Calculated properties

Calculations on the magnesium tin oxide MgSn7O8 (Amm2) with rev-vdW-DF2 yield a length of lattice vector a of 7.725 Å, a unit-cell parameter b of 7.636 Å, a lattice parameter c of 9.632 Å, a D_calc of 5.747 g/cm3, an avg. NN distance rNN of 2.162 Å and a mean interlayer distance of 4.816 Å.
With DFT-r2SCAN, we obtain for the point defect Sn_Ga in ordered Sc0.4Ga0.2Al0.4N (R-3m) (1 of 4 replaced) a length of lattice vector a of 3.036 Å, a lattice parameter c of 37.08 Å, a mean dopant–neighbour distance over the 6 closest atoms of 2.154 Å and a ΔV/V (per-atom volumes) of 1.372 %.
With r2SCAN+D3(BJ), we obtain for the point defect Sb_Se (next to 3 Hf) in ordered Hf0.75Ti0.25Se1.5Te0.5 (P2/m) (1 of 24 replaced) a length of lattice vector a of 6.472 Å, a unit-cell parameter b of 3.753 Å, a lattice parameter c of 12.74 Å, a mean dopant–neighbour distance over the 3 closest atoms of 2.882 Å and a ΔV/V (per-atom volumes) of 0.001 %.
Experimentally, HgS (phase not stated) has a density of 8.1 g/cm³ (given as specific gravity). With DFT-HSE06, we obtain for HgS (Pmmn) a length of lattice vector a of 4.214 Å, a unit-cell parameter b of 13.16 Å, a lattice parameter c of 6.185 Å, a D_calc of 6.757 g/cm3, an avg. NN distance rNN of 2.534 Å and a shortest interatomic distance d_min of 2.518 Å.
In experiments on LiCl (rock salt, Fm-3m), the density is 2.068 g/cm³ (295 K, X-ray density). With DFT-HSE06, we obtain for the lithium chloride LiCl (F-43m) a length of lattice vector a of 5.480 Å, a D_calc of 1.711 g/cm3, an avg. NN distance rNN of 2.373 Å and a shortest interatomic distance d_min of 2.373 Å.
Calculations on the point defect Ir_Co in Mn-Co-Zn compound Mn2CoZn (P4mm) (1 of 8 replaced) with DFT-PBEsol (remark: doubtful) yield a length of lattice vector a of 2.846 Å, a lattice parameter c of 5.691 Å, a mean dopant–neighbour distance over the 14 closest atoms of 2.656 Å and a ΔV/V (per-atom volumes) of 1.305 %.
With DFT-r2SCAN, we obtain for the Sc-Pt-Sn compound Sc2Pt3Sn (P-3m1) a length of lattice vector a of 4.627 Å and a lattice parameter c of 11.53 Å.
Calculations on the point defect Si_P in In3P2O8 (I-43d) (1 of 8 replaced) with DFT-r2SCAN yield a length of lattice vector a of 11.16 Å, a mean dopant–neighbour distance over the 4 closest atoms of 1.644 Å and a ΔV/V (per-atom volumes) of -0.105 %.
With DFT-r2SCAN, we obtain for ordered Cs1.5Rb0.5AgBi (Pm) a length of lattice vector a of 6.994 Å, a unit-cell parameter b of 6.919 Å and a lattice parameter c of 7.512 Å.
Calculations on the point defect P_S (site 1 of 4) in bismuth indium sulfide Bi3InS6 (Cmc2_1) (1 of 24 replaced) with DFT-r2SCAN yield a length of lattice vector a of 11.26 Å, a unit-cell parameter b of 13.88 Å, a lattice parameter c of 6.703 Å, a mean nearest-neighbor distance dNN of the dopant site of 2.510 Å and a ΔV/V (per-atom volumes) of 2.150 %.
With r2SCAN+D3(BJ), we obtain for Te substituting for Se in 1T-SnSe2 (P-3m1) (1 in 18) a length of lattice vector a of 3.842 Å, a lattice parameter c of 6.265 Å, a mean dopant–neighbour distance over the 3 closest atoms of 2.886 Å and a ΔV/V (per-atom volumes) of 1.608 %.
Calculations on Sn substituting for Ga in InGa2 (Fd-3m) (1 in 16) with DFT-r2SCAN yield a length of lattice vector a of 8.074 Å, a mean dopant–neighbour distance over the 6 closest atoms of 3.119 Å and a ΔV/V (per-atom volumes) of 3.077 %.